At the r2SCAN meta-GGA level, tetragonal MnCo₅Ga₂ (space group I4/mmm) (biaxially strained by -1% in the (110) plane) shows a density of states within about 0.2 eV of the Fermi energy of 0.321 states/eV per atom, a spin polarisation of the electronic states near the Fermi level of 22.09 % and a maximum atom-resolved spin moment of 3.304 μB.
According to PET-OMat-S (machine-learned potential), Mo2SnSi (space group R3m) has a modulus of rigidity (Hill average) of 57.43 GPa, a Hill Young's modulus EH of 154.1 GPa, an elastic stiffness c11 of 208.7 GPa, an elastic stiffness c12 of 101.0 GPa, an elastic stiffness c13 of 157.0 GPa and an elastic stiffness c33 of 272.9 GPa.
At the r2SCAN meta-GGA level, Mg3Cd2Zn3O8 (space group Cm) (at 12 GPa) shows a conduction-band effective mass of 0.29 m0.
At the r2SCAN meta-GGA level, monoclinic C₈H₈I₄ (space group P2₁/c) shows a reciprocal of the direction-averaged inverse hole effective mass of 1.257 m0.